HSE predicts that tetragonal ordered CuIn₀.₅Al₀.₅S₂ [I-4] has a net moment of 0.00 μB/atom. r²SCAN+rVV10 predicts that Ba2Mg15Al2 [R-3m] has a density of 2.40 g/cm³, an energy above competing phases of 24 meV/atom, a cohesive energy of 2.13 eV/atom and a states at Fermi level of 0.37 per eV per atom.